CCSD(T)//ωB97X-D3(BJ) run on gas-phase dissociative ionization e⁻ + InMe2(OH2) → InMe(OH2)⁺ + CH3 + 2 e⁻ (remark: not checked against measurements) finished: thermodynamic energy threshold E_thr at 0 K = 7.93 eV
ωB97M-V//ωB97X-D3(BJ) run on gas-phase dissociative ionization e⁻ + AlH2(OSiMe3) → AlH(OSiMe3) + H⁺ + 2 e⁻ (remark: not checked against measurements) finished: thermodynamic energy threshold E_thr at 0 K = 17.09 eV
CCSD(T)//ωB97X-D3(BJ) run on the gas-phase dissociative ionization e⁻ + RuOF3 → RuOF2 + F⁺ + 2 e⁻ (remark: not checked against measurements; some of this molecule's thresholds have a large triples correction) finished: thermodynamic energy threshold E_thr at 0 K = 20.21 eV
PBE0-D3(BJ)//ωB97X-D3(BJ) run on gas-phase dissociative ionization e⁻ + AlBr3(OMe2) → AlBr3 + Me2O⁺ + 2 e⁻ (remark: not checked against measurements) finished: thermodynamic energy threshold E_thr at 0 K = 10.89 eV
PBE0-D3(BJ)//ωB97X-D3(BJ) run on dissociation of an isolated MoF₄Cl₂ molecule into MoF₄Cl and Cl⁻ upon capture of a free electron (remark: not checked against measurements) finished: thermodynamic energy threshold E_thr at 0 K = -1.72 eV
PBE0-D3(BJ)//ωB97X-D3(BJ) run on La⁺ + SH + 2e⁻ product channel in the electron ionization of gas-phase La(SH) (remark: not checked against measurements; an atom's spin-orbit lowering may be too small) finished: thermodynamic energy threshold E_thr at 0 K = 9.31 eV
CCSD(T)//ωB97X-D3(BJ) run on gas-phase dissociative ionization e⁻ + P(OMe) → P + OCH3⁺ (rearranged) + 2 e⁻ (remark: not checked against measurements) finished: thermodynamic energy threshold E_thr at 0 K = 10.34 eV
r²SCAN-D4//ωB97X-D3(BJ) run on gas-phase dissociative electron attachment e⁻ + SiH3Me → SiH3 + CH3⁻ (remark: not checked against measurements) finished: thermodynamic energy threshold E_thr at 0 K = 3.58 eV
r²SCAN-D4//ωB97X-D3(BJ) run on gas-phase EI fragmentation Nb(O)H + e⁻ → [NbO]⁺ + H + 2e⁻ (remark: not checked against measurements) finished: thermodynamic energy threshold E_thr at 0 K = 10.14 eV
r²SCAN-D4//ωB97X-D3(BJ) run on the gas-phase dissociative ionization e⁻ + disilazane → SiH3NHSiH2 + H⁺ + 2 e⁻ (remark: not checked against measurements) finished: thermodynamic energy threshold E_thr at 0 K = 17.27 eV
CCSD(T)//ωB97X-D3(BJ) run on gas-phase dissociative ionization e⁻ + MoO2Cl(OEt) → MoO2(OEt) + Cl⁺ + 2 e⁻ (remark: not checked against measurements; some of this molecule's thresholds have a large triples correction) finished: thermodynamic energy threshold E_thr at 0 K = 17.18 eV
PBE0-D3(BJ)//ωB97X-D3(BJ) run on the gas-phase dissociative ionization e⁻ + Mo(CO)4(CNMe) → Mo(CO)3(CNMe)⁺ + CO + 2 e⁻, CNMe: methyl isocyanide (remark: not checked against measurements) finished: thermodynamic energy threshold E_thr at 0 K = 8.97 eV